Formula	Functional	Remark	Result
Ru(CH₃)(CO)* → Ru(CH₃)* + CO* on Ru(0001)	rev-vdW-DF2	this method missed its lab check	activation energy from the adsorbed reactant 0.30 eV
CH₃OH* → CH₃* + OH* on Mo(321)	RPBE//rev-vdW-DF2	-	activation energy from the adsorbed reactant 0.74 eV; TS energy vs. gas-phase reactant 0.29 eV